DFT results

According to HSE06 on r2SCAN geometries, an O atom (bonded to 3 In and 1 Ga; 3.40 Å from the defect) at interstitial H (charge +1; as a hydroxyl; nearest metals Ga at 2.3 Å, In at 2.6 Å, In at 2.6 Å, Ga at 2.7 Å and Ga at 2.7 Å) in amorphous ternary oxide containing indium and gallium in a mole ratio of 1 to 2 (remark: such values missed their lab check; a learned potential made the glass) has a NQCC C_Q for ¹⁷O of 1.84 MHz. At the r²SCAN level, an O atom (bonded to 3 In and 1 Zn; to 2 In and 1 Zn without the defect; 3.93 Å from the defect) at interstitial H (charge +1; as a hydroxyl; nearest metals Ga at 2.3 Å, In at 2.5 Å, Ga at 2.8 Å, In at 2.9 Å and Zn at 3.0 Å) in amorphous In-Ga-Zn oxide (In:Ga:Zn = 5:1:3) (remark: such values missed their lab check; a learned potential made the glass; includes a lasting rearrangement of the glass) shows a NQCC C_Q for ¹⁷O of -2.50 MHz and a quadrupolar asymmetry parameter ηQ of 0.59. At the LAK on r2SCAN geometries level, an O atom (bonded to 1 Ga and 3 Zn; 3.38 Å from the defect) at an O vacancy (charge 0; the missing O was bonded to 4 Zn; nearest metals Zn at 1.4 Å, Zn at 1.4 Å, Zn at 1.7 Å, Zn at 3.1 Å and Zn at 3.4 Å) in amorphous Ga-Zn oxide (Ga:Zn = 1:2) (remark: such values missed their lab check; a learned potential made the glass; the sign means little, as η is near 1) shows a NQCC C_Q for ¹⁷O of -1.87 MHz. According to LAK on r2SCAN geometries, an O atom (bonded to 3 In and 1 Zn; 3.96 Å from the defect) at interstitial H (charge -1; as a hydroxyl; nearest metals Ga at 2.7 Å, Zn at 2.7 Å, In at 2.8 Å, In at 3.0 Å and In at 3.2 Å) in amorphous InGaZnO_x (In/Ga/Zn molar ratio 10/1/1) (remark: such values missed their lab check; a learned potential made the glass; it may ionize in a larger cell; metals trap two of the electrons, and in HSE06 such forms are almost never as stable as charge +1; includes a lasting rearrangement of the glass) has a NQCC C_Q for ¹⁷O of -1.26 MHz. According to LAK on r2SCAN geometries, an O atom (bonded to 2 In and 2 Zn; 3.39 Å from the defect) at interstitial H (charge +1; as a hydroxyl; nearest metals Zn at 2.4 Å, Zn at 2.5 Å, Zn at 2.5 Å, In at 2.6 Å and Zn at 2.6 Å) in amorphous ternary oxide containing indium and zinc in a mole ratio of 1 to 2 (remark: such values missed their lab check; a learned potential made the glass) has a NQCC C_Q for ¹⁷O of 2.06 MHz. According to HSE06 on r2SCAN geometries, an O atom (bonded to 4 Ga; to 3 Ga without the defect; 3.25 Å from the defect) at interstitial H (charge -1; as a hydroxyl; nearest metals Ga at 2.3 Å, Ga at 2.5 Å, Ga at 2.6 Å, Zn at 2.7 Å and Ga at 2.9 Å) in amorphous ternary oxide containing gallium and zinc in a mole ratio of 5 to 1 (remark: such values missed their lab check; a learned potential made the glass; metals trap two of the electrons; the sign means little, as η is near 1) has a NQCC C_Q for ¹⁷O of -3.67 MHz. According to LAK on r2SCAN geometries, an O atom (neighbours Ga at 1.97 Å (which has 4 O), Zn at 1.98 Å (3 O), Zn at 1.99 Å (4 O), Zn at 2.09 Å (3 O); 2.62 Å from the defect) at an O vacancy holding one H (charge +1; as H on metal; the missing O was bonded to 1 Ga and 3 Zn; nearest metals Ga at 1.8 Å, Zn at 2.0 Å, Zn at 2.5 Å, Zn at 2.7 Å and Ga at 3.2 Å) in amorphous Ga-Zn oxide (Ga:Zn = 1:5) (remark: such values missed their lab check; a learned potential made the glass) has a NQCC C_Q for ¹⁷O of 3.07 MHz and a quadrupolar asymmetry parameter ηQ of 0.55. According to LAK on r2SCAN geometries, an O atom (bonded to 4 Zn; 3.54 Å from the defect) at an O vacancy holding two H (charge +2; as one H on metal and a hydroxyl; the missing O was bonded to 3 In and 1 Zn; nearest metals In at 2.1 Å, In at 2.1 Å, Zn at 2.5 Å, In at 2.6 Å and Zn at 3.2 Å) in amorphous InGaZnO_x (In/Ga/Zn molar ratio 2/1/3) (remark: such values missed their lab check; a learned potential made the glass; the sign means little, as η is near 1) has a NQCC C_Q for ¹⁷O of 1.58 MHz. At the r²SCAN level, an O atom (bonded to 2 Ga and 1 Zn; to 2 Ga and 2 Zn without the defect; 2.91 Å from the defect) at an O vacancy with one H 3.3 Å away (charge -1; as H on metal; the missing O was bonded to 2 Ga and 1 Zn; the metals nearest to the vacant site are In at 1.5 Å, Ga at 1.8 Å, Zn at 2.1 Å, In at 3.2 Å and Ga at 3.3 Å) in amorphous InGaZnO_x (In/Ga/Zn molar ratio 1/2/1) (remark: such values missed their lab check; a learned potential made the glass; metals trap two of the electrons, and in HSE06 such forms are almost never as stable as charge +1) shows a NQCC C_Q for ¹⁷O of 5.29 MHz and a quadrupolar asymmetry parameter ηQ of 0.13. At the HSE06 on r2SCAN geometries level, an O atom (neighbours Ga at 1.88 Å (which has 3 O), Ga at 1.91 Å (5 O), In at 2.03 Å (6 O); 3.67 Å from the defect) at an O vacancy holding one H (charge -1; as H on metal; the missing O was bonded to 3 Ga; nearest metals Ga at 1.4 Å, Ga at 1.9 Å, Ga at 2.0 Å, Ga at 3.2 Å and Ga at 3.5 Å) in amorphous ternary oxide containing indium and gallium in a mole ratio of 1 to 5 (remark: such values missed their lab check; a learned potential made the glass; metals trap two of the electrons, and in HSE06 such forms are almost never as stable as charge +1) shows a NQCC C_Q for ¹⁷O of 5.11 MHz and a quadrupolar asymmetry parameter ηQ of 0.77. At the HSE06 on r2SCAN geometries level, an O atom (bonded to 3 In; 3.07 Å from the defect) at interstitial H (charge -1; as H on metal; nearest metals In at 2.0 Å, In at 2.0 Å, Ga at 2.6 Å, Zn at 3.2 Å and In at 3.3 Å) in amorphous InGaZnO_x (In/Ga/Zn molar ratio 2/3/1) (remark: such values missed their lab check; a learned potential made the glass; usually not the lowest form at this charge) shows a NQCC C_Q for ¹⁷O of 6.03 MHz. According to r²SCAN, an O atom (bonded to 3 In and 1 Zn; 3.82 Å from the defect) at interstitial H (charge +1; as a hydroxyl; nearest metals Zn at 2.5 Å, In at 2.6 Å, In at 2.7 Å, In at 2.9 Å and In at 3.1 Å) in amorphous ternary oxide containing indium and zinc in a mole ratio of 5 to 1 (remark: such values missed their lab check; a learned potential made the glass) has a NQCC C_Q for ¹⁷O of -2.50 MHz and a quadrupolar asymmetry parameter ηQ of 0.16. At the HSE06 on r2SCAN geometries level, an O atom (bonded to 2 In and 2 Zn; 2.86 Å from the defect) at interstitial H (charge +1; as a hydroxyl; nearest metals In at 2.6 Å, Zn at 2.6 Å, In at 2.7 Å, In at 2.7 Å and In at 3.0 Å) in amorphous In-Zn oxide (In:Zn = 2:1) (remark: such values missed their lab check; a learned potential made the glass; includes a lasting rearrangement of the glass) shows a NQCC C_Q for ¹⁷O of 2.04 MHz. At the r²SCAN level, an O atom (bonded to 1 Ga and 2 Zn; 2.55 Å from the defect) at an O vacancy with one H 2.3 Å away (charge -1; as H on metal; the missing O was bonded to 1 Ga and 3 Zn; the metals nearest to the vacant site are Ga at 1.5 Å, Zn at 1.7 Å, Zn at 1.7 Å, Zn at 2.6 Å and In at 3.4 Å) in amorphous In-Ga-Zn oxide (In:Ga:Zn = 1:3:6) (remark: such values missed their lab check; a learned potential made the glass; metals trap two of the electrons, and in HSE06 such forms are almost never as stable as charge +1) shows a NQCC C_Q for ¹⁷O of 4.94 MHz and a quadrupolar asymmetry parameter ηQ of 0.82. According to r²SCAN, an O atom (bonded to 3 In and 1 Zn at 1.94 to 2.33 Å) in amorphous In-Ga-Zn oxide (In:Ga:Zn = 3:1:1) (defect-free, quenched sample 8) (remark: such values missed their lab check; a learned potential made the glass) has a NQCC C_Q for ¹⁷O of 3.67 MHz and a quadrupolar asymmetry parameter ηQ of 0.13. According to HSE06 on r2SCAN geometries, an O atom (bonded to 2 In and 2 Zn; 3.58 Å from the defect) at interstitial H (charge -1; as a hydroxyl; nearest metals Ga at 2.3 Å, Ga at 2.4 Å, In at 2.8 Å, In at 2.8 Å and Zn at 2.9 Å) in amorphous InGaZnO_x (In/Ga/Zn molar ratio 1/1/2) (remark: such values missed their lab check; a learned potential made the glass; it may ionize in a larger cell; metals trap two of the electrons, and in HSE06 such forms are almost never as stable as charge +1; includes a lasting rearrangement of the glass) has a NQCC C_Q for ¹⁷O of 2.40 MHz. According to r²SCAN, an O atom (bonded to 1 Ga and 3 Zn at 1.86 to 2.22 Å) in amorphous ternary oxide containing gallium and zinc in a mole ratio of 1 to 1 (defect-free quenched configuration #3) (remark: such values missed their lab check; a learned potential made the glass) has a NQCC C_Q for ¹⁷O of 3.54 MHz and a quadrupolar asymmetry parameter ηQ of 0.51. At the r²SCAN level, an O atom (bonded to 1 In and 3 Zn at 1.92 to 2.17 Å) in amorphous In-Zn oxide (In:Zn = 1:5) (defect-free, quenched sample 3) (remark: such values missed their lab check; a learned potential made the glass) shows a NQCC C_Q for ¹⁷O of 2.55 MHz and a quadrupolar asymmetry parameter ηQ of 0.35. According to r²SCAN, an O atom (bonded to 2 Ga and 1 Zn; 3.06 Å from the defect) at an O vacancy (charge +2; the missing O was bonded to 2 In, 1 Ga and 1 Zn; nearest metals In at 2.5 Å, Zn at 2.5 Å, In at 2.6 Å, Ga at 3.1 Å and Ga at 3.1 Å) in amorphous InGaZnO_x (In/Ga/Zn molar ratio 3/2/1) (remark: such values missed their lab check; a learned potential made the glass) has a NQCC C_Q for ¹⁷O of 5.53 MHz and a quadrupolar asymmetry parameter ηQ of 0.52. At the r²SCAN level, an O atom (bonded to 2 In and 2 Zn; 2.39 Å from the defect) at an O vacancy with one H 4.2 Å away (charge -1; as H on metal; the missing O was bonded to 1 In and 3 Zn; the metals nearest to the vacant site are Ga at 1.5 Å, In at 1.8 Å, Zn at 2.5 Å, Zn at 2.6 Å and Zn at 3.3 Å) in amorphous InGaZnO_x (In/Ga/Zn molar ratio 1/1/4) (remark: such values missed their lab check; a learned potential made the glass; metals trap two of the electrons, and in HSE06 such forms are almost never as stable as charge +1) shows a NQCC C_Q for ¹⁷O of -3.67 MHz and a quadrupolar asymmetry parameter ηQ of 0.51. At the HSE06 on r2SCAN geometries level, an O atom (bonded to 4 In at 2.10 to 2.23 Å) in amorphous ternary oxide containing indium and gallium in a mole ratio of 3 to 1 (defect-free quenched configuration #8) (remark: such values missed their lab check; a learned potential made the glass) shows a NQCC C_Q for ¹⁷O of -2.71 MHz. According to r²SCAN, an O atom (bonded to 2 In and 1 Ga; 2.71 Å from the defect) at interstitial H (charge -1; as H on metal; nearest metals In at 1.8 Å, In at 2.0 Å, Ga at 2.4 Å, Ga at 3.3 Å and Ga at 3.6 Å) in amorphous In-Ga oxide (In:Ga = 2:1) (remark: such values missed their lab check; a learned potential made the glass; usually not the lowest form at this charge) has a NQCC C_Q for ¹⁷O of 4.97 MHz and a quadrupolar asymmetry parameter ηQ of 0.40. According to r²SCAN, an O atom (bonded to 4 In; to 3 In without the defect; 3.82 Å from the defect) at interstitial H (charge -1; as a hydroxyl; nearest metals In at 2.5 Å, In at 2.6 Å, In at 2.8 Å, In at 2.9 Å and In at 3.3 Å) in amorphous In2O3 (remark: such values missed their lab check; a learned potential made the glass; it may ionize in a larger cell; metals trap two of the electrons, and in HSE06 such forms are almost never as stable as charge +1) has a NQCC C_Q for ¹⁷O of 3.02 MHz and a quadrupolar asymmetry parameter ηQ of 0.41. At the r²SCAN level, an O atom (bonded to 2 In and 1 Ga; 3.52 Å from the defect) at an O vacancy (charge +2; the missing O was bonded to 2 In and 1 Ga; nearest metals In at 2.3 Å, In at 2.4 Å, Ga at 3.3 Å, In at 3.4 Å and In at 3.6 Å) in amorphous ternary oxide containing indium and gallium in a mole ratio of 1 to 1 (remark: such values missed their lab check; a learned potential made the glass) shows a NQCC C_Q for ¹⁷O of 4.93 MHz and a quadrupolar asymmetry parameter ηQ of 0.88.